Computed values

| crystal | system | functional | remark | result |
|---|---|---|---|---|
| the reaction SiO* → O* + Si* on Si-terminated NbSi2(10-12) | - | rev-vdW-DF2 | not checked against measurements; the surface itself rearranges | energy of reaction with all species adsorbed separately -0.34 eV |
| reaction RuO3(OH)* + H* → RuO3* + H2O* on the Ru(0001) surface | - | rev-vdW-DF2 | this method puts whole depositions too far uphill | energy of reaction with all species adsorbed separately 0.14 eV |
| Mo(OH)* → Mo* + OH* step on silicon-terminated Mo5Si3(110) | - | r2SCAN+rVV10//rev-vdW-DF2 | this method puts whole depositions too far uphill | energy of reaction with all species adsorbed separately 0.68 eV |
| CF* → C* + F* on Mo(110) | - | r2SCAN+rVV10//rev-vdW-DF2 | not checked against measurements | energy of reaction with all species adsorbed separately -1.68 eV |
| chlorine-covered silicon (001)-2×1 surface containing rebonded SB steps | reaction SiH2(g) + Cl* → SiH2Cl* (insertion in a surface bond) at a surface Si atom that is rebonded to a step, slab model with a 4.73 nm² lateral cell | HSE06-D3(BJ)//r2SCAN+rVV10 | not checked against measurements; a structure isn't fully relaxed; other bonds change too; the product isn't quite the equation's | E(product) − E(separated reactants) -1.26 eV |
| clean W(110) surface | reaction Hf(OtBu)4 → C16H35HfO4* + H* (by C-H scission; Hf(OtBu)4 = tetrakis(tert-butoxo)hafnium) at a full inhibitor layer of 3-hexyne (bound by hexyne → C6H9* + ½ H2; 3.4 per nm²), less one molecule per cell,, 1.48 nm² of surface per supercell | optB88-vdW//r2SCAN+rVV10 | not checked against measurements | ΔE_rxn (separated reactants → adsorbed products) -1.12 eV |
| a-Al2O3 slab with 7.2 surface OH per nm² | reaction O-H* + B2H6 → O-B2H5* + H2, 1.11 nm² of surface per supercell | ωB97M-V//r2SCAN+rVV10 | not checked against measurements; one patch of a glass that a learned potential made; other bonds change too; the slab has a lower form | ΔE_rxn (separated reactants → adsorbed products) -0.71 eV; overall reaction energy, separated reactants to separated products -0.58 eV; gaseous product desorption energy 0.13 eV |
| a-SiO2 slab with 4.1 surface OH per nm² | reaction OH* + EtSH → SEt* + H2O (EtSH = ethanethiol), 1.45 nm² of surface per supercell | rev-vdW-DF2//r2SCAN+rVV10 | not checked against measurements; one patch of a glass that a learned potential made; the slab has a lower form | ΔE_rxn (separated reactants → adsorbed products) 0.41 eV; overall reaction energy, separated reactants to separated products 0.47 eV; gaseous product desorption energy 0.06 eV |
| SiClN(CH3)2* dissociation to SiN(CH3)2* + Cl* over Si-terminated TiSi(210) (lattice constants b < c < a) | - | optB88-vdW//rev-vdW-DF2 | not checked against measurements | energy of reaction with all species adsorbed separately -0.10 eV |
| NH2NH(a) → NHNH(a) + H(a) on HfN(100)-Hf/N | - | RPBE//rev-vdW-DF2 | not checked against measurements; the program warned about an electronic state | energy of reaction with all species adsorbed separately -0.38 eV |
| otherwise chlorine-covered silicon (001)-(2×1) surface with SB steps in the rebonded configuration | reaction Cl* + H* → HCl(g) (recombinative desorption) at two neighbouring rebonded atoms at a step's foot (Ge-Cl and Ge-H), slab model with a 4.73 nm² lateral cell | RPBE//r2SCAN+rVV10 | not checked against measurements; a state with two lone dangling bonds may have a lower, spin-polarized form | reaction energy to the separated products 1.79 eV; reaction energy to the adsorbed products, before desorption 1.57 eV; ΔE_des of the gaseous product 0.22 eV |
| the reaction SiIN(C(CH3)(NCH3))(CH3)* → SiN(C(CH3)(NCH3))(CH3)* + I* on Si-terminated NiSi2(111) | - | rev-vdW-DF2 | not checked against measurements | energy of reaction with all species adsorbed separately -0.08 eV |
| the reaction SiBr2Cl2* → SiBrCl2* + Br* on Si-terminated tetragonal MoSi2(112) | - | rev-vdW-DF2 | not checked against measurements | energy of reaction with all species adsorbed separately -1.55 eV |
| the reaction cyclo[CH(SiI2)CHCHCHCH]* → (Cp)* + SiI2* on Si-terminated CoSi2(111) | - | rev-vdW-DF2 | not checked against measurements | energy of reaction with all species adsorbed separately -0.01 eV |
| clean TiN(100) | reaction APTES → C9H22NO3Si* + H* (by C-H scission, with the H going to the surface's N; APTES = (3-aminopropyl)triethoxysilane), 1.16 nm² of surface per supercell | r2SCAN+rVV10 | not checked against measurements | ΔE_rxn (separated reactants → adsorbed products) -2.05 eV |
| reaction Mo(HN(CH3)2)N* → MoN* + HN(CH3)2* on Mo/N-terminated β-Mo2N(001) | - | r2SCAN+rVV10//rev-vdW-DF2 | this method puts whole depositions too far uphill; the program warned about an electronic state | energy of reaction with all species adsorbed separately 0.39 eV |